Simulation summary

When In<sub>6</sub>AlAs<sub>4</sub>Sb<sub>3</sub> (space group Imm2) (biaxially strained by -0.5% in the (001) plane) is calculated with SevenNet-l3i5+D3(BJ) (machine-learned potential), the volume per atom is 30.3 A^3/atom.

When SrMg<sub>2</sub>Bi<sub>2</sub> (space group P-3m1) (uniaxially strained by +1.2% along [11-20]) is calculated with DFT (LDA), the volume per atom is 30.6 A^3/atom.

When Cu<sub>2</sub>Zn<sub>3</sub>O<sub>5</sub> (space group R3m) is calculated with SevenNet-l3i5 (machine-learned potential), the volume per atom is 12.1 A^3/atom.

When LaYLu<sub>2</sub>O<sub>6</sub> (space group Pm) (uniaxially strained by +2% along [100]) is calculated with PET-OMAD-S (machine-learned potential), the volume per atom is 14.0 A^3/atom.